formula  symmetry  system  theory  result
MgH4O2At2  C2/m, monoclinic  neutral astatine vacancy (V_{At}), 36-atom cell, from the pure elements  GGA-PBEsol  formation energy E_f 3.2 eV
Sr3SiO  Pnma  -  r²SCAN  direction-averaged hole mass m_h (harmonic mean) 0.208 mₑ